Calculated properties

When the (11-20) rhombohedral ZrTiC2 surface [R-3m, No. 166] (9.5-Å-thick slab) is calculated with DFT (LDA), the work function is 3.69 eV.
We ran DFT (r2SCAN) on S substituting for N (site 3 of 3) in Sc3Al2N5 [R-3m] (1 in 20) and found that its lattice constant a is 3.095 Å, its lattice constant c is 37.83 Å, its mean distance from the doped site to its 6 nearest neighbours is 2.347 Å and its change in volume per atom is 2.855 %.